First-principles data

We ran PBEsol on the (11-20) rhombohedral Ti<sub>2</sub>RhNiSb<sub>2</sub> surface (space group No. 160) (8.4 Å slab) and found that its surface energy is 1.45 J/m².
We ran MEAM (force field) on the (100) tetragonal NiCu<sub>3</sub> surface (space group No. 139) (3.6 Å slab) and found that its surface energy is 1.44 J/m².
We ran PET-OMAD-S (machine-learned potential) on the (010) monoclinic Sn<sub>2</sub>Si<sub>5</sub>C surface (space group No. 8) (9.6 Å slab) and found that its surface energy is 1.13 J/m².
When the (001) monoclinic Y<sub>3</sub>Se<sub>2</sub>S<sub>2</sub> surface (space group No. 12) (13.6 Å slab) is calculated with WC (remark: doubtful: it includes the strain energy of another functional's geometry), the surface energy is 0.51 J/m².
When the (110) cubic CaYAuSn surface (space group No. 216) (5.2 Å slab) is calculated with r2SCAN, the surface energy is 0.67 J/m².
When the (001) orthorhombic Ni<sub>4</sub>Al surface (space group No. 74) (11.9 Å slab) is calculated with PBEsol, the surface energy is 2.45 J/m².
When the (100) facet of Ru2TbP2 (space group I4/mmm, no. 139) (6.0 Å thick) is calculated with PBEsol, the surface energy is 2.16 J/m².
When the (11-20) surface of LaYSeS (space group R3m) (12.1 Å film) is calculated with PBEsol, the surface energy is 1.06 J/m².
When the (10-11) trigonal Ir<sub>2</sub>Rh surface (space group No. 164) (11.0 Å slab) is calculated with HISS (remark: doubtful: it includes the strain energy of another functional's geometry), the surface energy is 3.37 J/m².
We ran LDA on the (11-20) hexagonal CaZnSi surface (space group No. 194) (8.4 Å slab) and found that its surface energy is 1.50 J/m².
When the (100) surface of GaAl4As5 (space group I-4m2) (8.0 Å film) is calculated with HSE06, the surface energy is 0.78 J/m².
When the (100) monoclinic disodium cyanamide surface (space group No. 12) (7.1 Å slab) is calculated with PET-MAD-S 1.6 (machine-learned potential), the surface energy is 0.69 J/m².